compound, system, functional, remark, C_Q(¹⁷O) [MHz]
amorphous InGaZnO4, "O atom (bonded to 3 In and 1 Ga; 3.54 Å from the defect) at interstitial H (charge +1; as a hydroxyl; nearest metals Zn at 2.3 Å, Zn at 2.4 Å, Zn at 2.5 Å, In at 2.5 Å and In at 2.7 Å)", HSE06 on r²SCAN geometries, such values missed their lab check; a learned potential made the glass, 2.30